{"formula": "freestanding (111)-oriented cubic Fm-3m ZrO2 thin film with a thickness of 5 cation layers", "case": "each face with 2 O exchanged for NH per 45 Å²", "xc": "r2SCAN+rVV10", "remark": "not checked against measurements; the film left that phase as it relaxed, and what it became depends on the search; the bare film was held to its symmetry", "reaction energy ΔE per replacement of O with NH on the pristine film, consuming NH3 and releasing H2O (negative if favourable) [eV]": 0.845}
{"formula": "freestanding (111)-oriented cubic Fm-3m HfO2 thin film with a thickness of 5 cation layers", "case": "each face with 2 O exchanged for NH per 44 Å²", "xc": "r2SCAN on r2SCAN+rVV10 geometries", "remark": "not checked against measurements; the film left that phase as it relaxed, and what it became depends on the search; the bare film was held to its symmetry", "reaction energy ΔE per replacement of O with NH on the pristine film, consuming NH3 and releasing H2O (negative if favourable) [eV]": 0.818}
{"formula": "a free-standing (001) film of 8 cation layers cut from polar orthorhombic (Pca21) Hf0.5Zr0.5O2", "case": "polar axis c, Hf and Zr in alternate planes, with 2 H2O taken up on each face per 26 Å² cell, faces named by its polarization as cut", "xc": "LDA on r2SCAN+rVV10 geometries", "remark": "the same calculation in r2SCAN+rVV10 missed its lab check; the film left that phase as it relaxed, and what it became depends on the search; rough, as the bare film leaves this phase", "binding energy per adsorbed H2O relative to the pristine film (negative for favorable binding) [eV]": -1.939}